DFT results

## C_O with added H near the a-HfO₂/a-InGa₃Zn₂O₈ interface, z = 0.1 Å into amorphous HfO₂, with z = 0 at interface 1
HISS results
remark: one site in one model; one charge is only metastable; the glass itself may hold the carrier; includes a wider rearrangement of the stack; its depth differs with its charge; the same calculation in HSE06 missed its lab check
+5/+1 CTL referenced to the VBM of amorphous InGa₃Zn₂O₈: 3.87 eV
+1/-1 CTL referenced to the VBM of amorphous InGa₃Zn₂O₈: 4.36 eV

## α-cristobalite SiO₂(101) surface with 4.9 single silanol groups per nm², Al atom (in C2H6AlO; bonded to O and C, and to 2 O of the surface) of the adsorbed product of the step O-AlMe2* + N2O → O-AlMe(OMe)* + N2 (earlier: AlMe3 monomer binds at O-H and loses Me as CH4), areal coverage of 0.61 per square nanometer
HSE06 ΔSCF on r²SCAN+rVV10 geometries results
remark: not checked against measurements; the product may have lower forms
XPS chemical shift of Al 2p3/2 with respect to Al bound to 3 C in gaseous trimethylaluminium: 0.23 eV